Q: What does optB88-vdW//rev-vdW-DF2 give for SiCl3N(C(CH3)(NCH(CH3)2))(CH(CH3)2) adsorbed on the mixed Co/Si termination of CoSi(100) (remark: the same calculation in rev-vdW-DF2 missed its lab check; a lower, chelated state may have been missed)?
A: The Ead (negative = bound) is -1.06 eV and the formation energy with gas-phase CH4, NH3, SiH4, HCl and H2 molecules as reference is 2.47 eV.

Q: What does r2SCAN-D4//ωB97X-D3(BJ) give for the pre-reaction complex of the gas-phase protolysis RhF6 + HI → RhF5I + HF (spin multiplicity 4) (remark: not checked against measurements)?
A: The relative enthalpy at 298 K (vs. separated reactants) is -49.2 kJ/mol.

Q: What does r2SCAN ΔSCF on r2SCAN+rVV10 geometries give for a Cl atom (in ClMoO2; bonded to Mo) of the adsorbed product of the step O-H* + MoO2Cl2 → O-MoO2Cl* + HCl on Ge(100)-(2×1) with every dimer capped by one OH and one H, the OH groups aligned on one side of the row (adsorbed at a surface density of 0.78 × 10¹⁴ per cm²) (remark: not checked against measurements; the product may have lower forms; less sure, as electrons probably drifted into a level that the hole pulls down)?
A: The chemical shift ΔEb of the chlorine 2p3/2 binding energy relative to chlorine bonded to molybdenum in MoO2Cl2 vapour is -2.76 eV and the screening term in ΔEB(Cl 2p3/2) relative to Mo-bound Cl in MoO2Cl2(g) is -1.48 eV.

Q: What does ωB97M-V//ωB97X-D3(BJ) give for the fragmentation of gaseous GaBrI⁺ to GaI⁺ and a neutral Br atom (remark: not checked against measurements)?
A: The ΔE of dissociation at 0 K is 3.02 eV.

Task: estimate the harmonic transition-state theory on RPBE//rev-vdW-DF2 result for the reaction Ta(CH3NCH2)(N(CH3)2)* → Ta(N(CH3)2)* + CH3NCH2* on N-terminated ε-TaN(10-11).
Answer: decadic logarithm of the forward rate coefficient in s⁻¹ at 200 °C 4.0, decadic logarithm of the forward rate coefficient in s⁻¹ at 300 °C 5.6, decadic logarithm of the forward rate coefficient in s⁻¹ at 400 °C 6.7 and log10 of the site-normalized backward rate constant in s⁻¹ at unit coverages, 300 °C 2.0

Task: estimate the r2SCAN on r2SCAN+rVV10 geometries result for a surface Cl atom (bonded to Si of the adsorbate; 3.6 Å above the adsorbate-free surface's top heavy atom) beside reacted Si2H6 (split into ClH3Si (with Cl from the slab, with no bond to the surface) and SiH3 (on Si)) on Cl/Si(100)-(2×1) (1 ML, one Cl per dimer atom) (adsorbed at a surface density of 0.85 × 10¹⁴ per cm²) (remark: other products may be lower).
Answer: net Bader charge of the chlorine atom in the ground state -0.77 e and atoms-in-molecules (AIM) charge on Cl with the core vacancy present and its charge counted 0.04 e

Task: estimate the ωB97M-V/SMD//B3LYP-D4 result for the first intermediate in the aqueous cleavage of the Si-N bond of Si(NH2)2F-NHSiH3 (a cluster model of silicon nitride) by H3PO4 with H3O⁺ (3 further explicit waters, etchant at 1 mol/L, its parts already together, associative path; at this point: adduct).
Answer: Si-N WBO (bond to leaving group) 0.80, central Si atomic charge (IAO) 1.83 e, partial charge on the leaving nitrogen from intrinsic atomic orbital analysis -1.18 e and Si-O WBO (newly formed bond) 0.42

Task: estimate the HSE06-D3//r2SCAN+rVV10 result for AlMe2Cl adsorbed on bare amorphous HfO2 (coverage 0.84 per nm², intact) (remark: not checked against measurements; one small patch, and a learned potential made the glass).
Answer: adsorption energy referenced to ½ [Me2AlCl]2 -2.71 eV

Task: estimate the r2SCAN result for indium replacing aluminum (In_{Al}) in tetragonal titanium trialuminide (I4/mmm, #139) (most favorable crystallographically distinct site) (remark: not checked against measurements).
Answer: E_sol(In), μ_In = E_bulk(In), μ_Al = E_bulk(Al) 0.74 eV

Task: estimate the rev-vdW-DF2 result for atomic fluorine adsorbed as a layer on Rh(111) (in-plane cell area 1.01 nm²).
Answer: Φ(θ = 7.9 nm⁻²) 7.49 eV, mean net charge per adsorbate from Bader analysis, coverage 7.9 per nm² -0.54 e, Φ(θ = 9.9 nm⁻²) 7.80 eV, mean net charge per adsorbate from Bader analysis, coverage 9.9 per nm² -0.53 e, Φ(θ = 11.9 nm⁻²) 8.14 eV and mean net charge per adsorbate from Bader analysis, coverage 11.9 per nm² -0.52 e

Q: What does ωB97M-V//r2SCAN+rVV10 give for the reaction NH3(g) → NH2* + H* (dissociative adsorption; NH2 goes to the Al atom and H to the N atom) at two bonded surface atoms (bare Al and bare N) on clean (10-10) surface of AlN (A = 1.23 nm² per surface cell) (remark: r2SCAN+rVV10 missed its lab check on barriers)?
A: The transition-state energy relative to the adsorbed state is 0.87 eV, the ETS relative to separated reactants is -1.03 eV and the reverse activation energy is 1.50 eV.

Q: What does DD-PBE0 + transition-state theory with r2SCAN prefactors give for amorphous indium gallium zinc oxide (In:Ga:Zn = 1:3:2 in atomic ratio) with interstitial hydrogen (168-atom supercell, sample 8) (remark: a learned potential made the glass; the activation energy is too high, to judge by measurements)?
A: The lg(D / cm² s⁻¹) at 100 °C, Fermi level at EC, with trapping at charge -1 is -29.3, the lg(D / cm² s⁻¹) at 200 °C, Fermi level at EC, with trapping at charge -1 is -23.3, the lg(D / cm² s⁻¹) at 300 °C, Fermi level at EC, with trapping at charge -1 is -19.4 and the lg(D / cm² s⁻¹) at 400 °C, Fermi level at EC, with trapping at charge -1 is -16.7.